C diffusion along the Σ5 (001) twist grain boundary in fcc Rh was studied in PBEsol (remark: the same calculation in r2SCAN missed its lab check), where its ΔE for moving the solute from its most stable bulk Rh site to the segregation site (negative = downhill) equals -0.63 eV.